Computed values

When wurtzite GaN with Be on 4.17% of the cation sites and Hf on 4.17% of the cation sites (stress-free, one quasi-random Ga44Be2Hf2N48 cell, lowest unconstrained path found for polarization reversal in 48 formula units) is calculated with r²SCAN+rVV10, the V‡ per cation site is 23.14 Å3, the c/a (TS) is 1.638 and the calculated Eg (at the transition state) is 2.3 eV.
We ran HSE06 ΔSCF on r²SCAN+rVV10 geometries on an N atom (in C7H13HfN2; bonded to 2 C and Hf; accepting an H bond from N) of the adsorbed product of the step N-Hf(C5H5)(NMe2)2* + NH3 → N-Hf(C5H5)(NH2)(NMe2)* + HNMe2 (earlier: HfCp(NMe2)3 binds at N-H and loses NMe2 as HNMe2) on β-Si3N4 (0001) with surface densities of 6.0 nm⁻² for NH2 and 6.0 nm⁻² for NH (surface coverage 0.67 nm⁻²) (remark: not checked against measurements; the product may have lower forms) and found that its nitrogen 1s core-electron binding-energy shift relative to N bonded to 2 C and Hf in gaseous HfCp(NMe2)3, averaged over 3 such atoms is -1.03 eV.
When one H2O molecule in MgSiO3 (amorphous) (most favorable site in one cell, center to nearest glass atom 2.52 Å before insertion, shortest contact after insertion 1.73 Å for H–O, no thermal motion) is calculated with r²SCAN+rVV10 (remark: a learned potential made the glass; for the intact gas, which may also react with the glass), the sum of the net Bader charges of the molecule's atoms is -0.04 e, the maximum intramolecular bond distance is 1.002 Å, the maximum atomic displacement of the glass is 0.46 Å and the distortion energy of the glass matrix is 0.37 eV.
When a defect pair of a missing N atom and C on the N site in c-boron nitride (charge -1, spin 1/2, about Cs symmetry, nucleus: B with 4 N at 1.54 to 1.57 Å, 5.16 Å from the atom with the most spin, mean of 2 alike) is calculated with HSE (remark: in a test radical the isotropic part was over 25% off the all-electron value), the A(¹¹B) principal value (smallest in magnitude) is 7.05 MHz, the intermediate-magnitude principal value of the ¹¹B hyperfine tensor is 7.25 MHz, the largest-magnitude principal value of the ¹¹B hyperfine tensor is 10.4 MHz and the core contribution to A_iso(¹¹B) is -0.88 MHz.
We ran HSE06-D3(BJ)//r²SCAN+rVV10 on a neutral S atom on Si's site in clean Si(001)-2×1 at an in-plane strain of −3.0% (surface supercell of 2.22 nm²) (remark: r2SCAN+rVV10 missed its lab check; its electronic state is in doubt; may include the trapping of the dopant's carrier) and found that its energy of the atom in the outermost layer relative to the ninth layer is -3.49 eV, its ΔE(9→2), negative when favorable is -1.62 eV, its segregation energy from the ninth to the third atomic layer (between the dimer rows), negative if favourable is -0.37 eV, its segregation energy from layer 9 to layer 3 (beneath a dimer row), negative if favorable is -1.53 eV, its segregation energy to the 4th atomic layer from the 9th, between the dimer rows (negative = energetically favored) is -0.23 eV and its segregation energy from the ninth to the sixth atomic layer, negative if favourable is -0.14 eV.
We ran r²SCAN-D4//ωB97X-D3(BJ) on the gas-phase ligand exchange Mo((CH3)3CN)2Cl2 + AlH3 → MoH((CH3)3CN)2Cl + AlH2Cl (remark: not checked against measurements) and found that its enthalpy of the singlet transition state for step 2 of 2 relative to the separated reactants at 298 K is -101.9 kJ/mol.
When a Ge dangling bond backed by two Si and one Ge near the interface of SiO2 on relaxed Si0.25Ge0.75(001) (0.9 Å into the Si0.25Ge0.75 from interface 1, total charge 0, reaction: Ge• + H2O → Ge-OH + H) is calculated with r²SCAN+rVV10 (remark: one path at one site in one model; the released atom ends up bonded, not free; not checked against measurements), the ΔE‡ (forward) is 0.98 eV.
We ran RPBE on rescaled r²SCAN geometries on an interstitial O atom in Ta5N6 in P63/mcm, hexagonal (P_H2O = P_H2 = 1 bar, solid solution only, compounds not considered) (remark: not checked against measurements; the real crystal is probably full of vacancies, unlike this ideal one) and found that its common logarithm of the equilibrium O-to-host atom ratio in solid solution at 100 °C is -48.0, its common logarithm of the equilibrium O-to-host atom ratio in solid solution at 400 °C is -27.8 and its common logarithm of the equilibrium O-to-host atom ratio in solid solution at 800 °C is -18.2.
We ran HSE on a defect pair of a Se substitutional and an As substitutional in silicon-I (charge 0, spin 1/2, about C3v symmetry, nucleus: Si with 3 Si at 2.33 to 2.34 Å and 1 Se at 2.41 Å, with the most spin, mean of 3 alike) (remark: probably depends on the cell's size; the isotropic part lacks core polarization) and found that its weakest principal silicon-29 hyperfine coupling is -16.0 MHz, its ²⁹Si A-tensor principal component of second-largest magnitude is -16.3 MHz and its largest-magnitude principal component of A(²⁹Si) is -50.6 MHz.
We ran r²SCAN ΔSCF on r²SCAN+rVV10 geometries on a Mo atom (bonded to 2 O and 2 Cl, and to O of the surface) of intact adsorbed MoO2Cl2 on aminated m-HfO2(001) with 3.8 bridging NH2/nm² and 3.8 bridging OH/nm² (surface coverage 0.95 nm⁻²) (remark: its lab check passed, but had no case like this; the surface is metastable, as it has a lower form; its calibration, in a metal, may not carry over; less sure, as electrons probably drifted into a level that the hole pulls down; functionals disagree widely; less sure for a transition metal in a compound) and found that its binding energy Eb of the molybdenum 3d5/2 level with respect to the vacuum level of the surface without adsorbates (calibrated to one measured line) is 236.88 eV.
We ran r²SCAN+rVV10 on a Pca2_1 Hf0.5Zr0.5O2(111) ferroelectric capacitor with Pt(111) electrodes under short-circuit boundary conditions (6 cation planes thick, ordered alloy, fcc Pt strained to fit the film, abrupt single-domain model, polarization counted from cubic fluorite, with 1/2 H added for each outermost cation at its top interface, polarized away from the top interface, at the interface that the polarization points away from) (remark: not checked against measurements) and found that its surface density of contacts between the film's H and the electrode's Pt is 2.2 per nm², its minimum H(film)–Pt(electrode) interatomic distance d_min is 1.56 Å, its average H(film)–Pt(electrode) bond length is 1.56 Å, its surface density of contacts between the film's O and the electrode's Pt is 4.4 per nm², its minimum O(film)–Pt(electrode) interatomic distance d_min is 2.04 Å and its average O(film)–Pt(electrode) bond length is 2.13 Å.
When Ag on Cd's site next to In on Cd's site in zinc-blende CdTe in F-43m (charge 0, atom: In with 4 Te at 2.80 to 2.84 Å, part of the defect) is calculated with PBEsol ΔSCF on r²SCAN geometries (remark: such values missed their lab check, which had only other elements), the In 3d core-level shift with respect to In_Cd in the +1 charge state is -0.29 eV.